Fe3WO6 [R-3] was studied in r²SCAN+U, where its formation energy equals -1.75 eV/atom. Within rev-vdW-DF2, LiTi2S3Cl3 [P-31m] is found to have a formation energy of -1.62 eV/atom. ZrV2S5 [C2/m, No. 12] was studied in r²SCAN+rVV10, where its formation energy equals -1.37 eV/atom. Co2Au2Se5 [Pm, No. 6] was studied in r²SCAN+rVV10, where its formation energy equals -0.23 eV/atom. Within DFT (r2SCAN), Ba3BiSnO4 [Cmcm, No. 63] is found to have a formation energy of -2.21 eV/atom. AlHf2O3 [P-1] was studied in DFT (r2SCAN), where its formation energy equals -2.89 eV/atom. NaAgCuAuS2 [Cc] was studied in DFT (r2SCAN), where its formation energy equals -0.49 eV/atom. SnCF8 [Pc, No. 7] was studied in DFT (r2SCAN), where its formation energy equals -2.29 eV/atom. Within r²SCAN+U, Sr3VO5 [I-42d, No. 122] is found to have a formation energy of -3.00 eV/atom. Within DFT (r2SCAN), PdInF5 [P2_1, No. 4] is found to have a formation energy of -2.16 eV/atom. Within r²SCAN+rVV10, V3NiSb5 [P1] is found to have a formation energy of -0.22 eV/atom. Within r²SCAN+U, CaAg2VO4 [P-1, No. 2] is found to have a formation energy of -1.91 eV/atom. Within r²SCAN+rVV10, HfTiSe3 [P-1, No. 2] is found to have a formation energy of -1.45 eV/atom. CuGa2Si2N5 [Cc, No. 9] was studied in DFT (r2SCAN), where its formation energy equals -0.76 eV/atom. Within r²SCAN+rVV10, AgGeSb2 [I-42d, No. 122] is found to have a formation energy of 0.18 eV/atom. In experiments on ZrO2 (phase not stated), the formation enthalpy is -1090 kJ/mol (298 K). anatase-type ZrO2 [I41/amd] was studied in DFT (r2SCAN), where its formation energy equals -3.69 eV/atom.